formula & symmetry & case & theory & remark & result \\
\hline
Janus PtSSe & - & Cl replacing S, dopant: Cl, 16.7% & LDA & doubtful & density of states within about 0.4 eV of the Fermi level 0.287 states/eV per atom \\
InScO3(11-20) & R3c, rhombohedral & 8.1 Å thin film & vdW-DF & doubtful: it includes the strain energy of another functional's geometry & surface energy 1.37 J/m2 \\
HfSiC2 & P3m1, trigonal & neutral C vacancy defect (next to 1 Hf and 3 Si), 32 atoms per supercell & r2SCAN & - & calculated widest gap near the Fermi level 0.396 eV; calculated gap between filled and empty levels 0.000 eV \\
Pt2Mo-type Ni2V(001) & - & 14.8 Å thin film & r2SCAN & - & work function 4.99 eV \\
TaMgN2(110) & P4/mmm, tetragonal & 4.4 Å thin film & PBEsol & - & surface energy 1.34 J/m2 \\
FeCl2 & R-3m, rhombohedral & isolated sheet, 1 layer thick & LDA (VWN) & - & density of states within about 0.2 eV of the Fermi level 0.829 states/eV per atom; spin polarisation near the Fermi level -100 %; largest spin moment on one atom 3.492 μB \\
3R-NbS2 & R3m, rhombohedral & isolated sheet, 4 ML & LDA & - & work function 6.36 eV \\
CoFe5(010) & Cmmm, orthorhombic & 6.0 Å thin film & MACE-MPA-0 (machine-learned potential) & - & surface energy 2.41 J/m2 \\